According to r2SCAN+rVV10, the band of the Zr-O stretch of OH bonded to Zr (one mode per cell) at the reacting site after the step Zr-O-H* + Hf(NMe2)4 → Zr-O-Hf(NMe2)3* + HNMe2 (earlier: ZrCl4 binds at O-H and loses Cl as HCl, then H2O replaces the grafted group's Cl with OH, releasing HCl (three times)) on α-cristobalite SiO2(101) with 4.9 single silanols per nm² (1.6 nm² cell) (remark: the product may have lower forms; less sure, as it couples to atoms that were held) has a contrib. of named motion to band of 53 %.

According to r2SCAN+rVV10, the band of the symmetric N-C stretch of CH3 bonded to N (mixed with the rock of CH3 bonded to N; Si-N stretch of N bonded to two C and Si; one mode per cell) at the reacting site after the step SiMe3(NMe2) → SiMe3* + NMe2* on p(2×2) buckled-dimer reconstruction of clean Si(100) (1.2 nm² cell) (remark: the product may have lower forms) has a contrib. of named motion to band of 59 %.

At the r2SCAN+rVV10 level, the band of the rock of CH2 bonded to C and Si (mixed with the rock of CH2 bonded to two C; one mode per cell) at the reacting site after the step N-H* + Si(nPr)(OMe)3 → N-Si(nPr)(OMe)2* + MeOH on β-phase Si3N4 (0001) surface with areal densities of 6.0 NH2/nm² and 6.0 NH/nm² (1.5 nm² cell) (remark: the product may have lower forms) shows a contrib. of named motion to band of 51 %.

At the r2SCAN+rVV10 level, the band of the skeletal bend at CH bonded to two C and Ru (mixed with the antisymmetric Ru-C stretch of CH bonded to two C and Ru; 2 modes per cell) at the reacting site after the step RuCp2 → Ru(C5H5)* + C5H5* on Ir(111), with a quarter layer of O in fcc hollows (2×2) (1.0 nm² cell) (remark: the product may have lower forms) shows a contrib. of named motion to band of 70 %.

At the r2SCAN+rVV10 level, the band of the torsion of OH bonded to Hf (mixed with the motion of the slab's own bonds; one mode per cell) at the reacting site before the step O-H* + Si(nPr)Cl3 → O-Si(nPr)Cl2* + HCl on hydroxylated (-111) face of monoclinic-phase HfO2 with singly coordinated OH at 2.3 nm⁻² and bridging OH at 2.3 nm⁻² (1.3 nm² cell) (remark: less sure, as it couples to atoms that were held) shows a contrib. of named motion to band of 63 %.

According to r2SCAN+rVV10, the band of the antisymmetric stretch of H bonded to Mo and Si (mixed with the symmetric stretch of H bonded to Mo and Si; 4 modes per cell) at the reacting site after the step Si2H6 → SiH3* + SiH3* on pristine Mo(110) (1.1 nm² cell) (remark: the product may have lower forms) has a contrib. of named motion to band of 58 %.

According to r2SCAN+rVV10, the band of the antisymmetric deformation of CH3 bonded to C (mixed with the umbrella of CH3 bonded to C; the lower in wavenumber of 2 such; one mode per cell) at the reacting site after the step ZnEt2 → ZnEt* + Et* on Ru(0001) surface with a (2×2) overlayer of O in hcp hollows at 0.25 ML coverage (1.0 nm² cell) (remark: the product may have lower forms) has a contrib. of named motion to band of 47 %.

According to r2SCAN+rVV10, the band of the rock of CH3 bonded to Al (2 modes per cell) at the reacting site before the step O-AlMe(OiPr)* + H2O → O-Al(OH)(OiPr)* + CH4 (earlier: AlMe2(OiPr) monomer binds at O-H and loses Me as CH4) on InGaZnO4 (amorphous, surface OH: 6.9 nm⁻²) (1.2 nm² cell) (remark: one small patch, and a learned potential made the glass) has a contrib. of named motion to band of 64 %.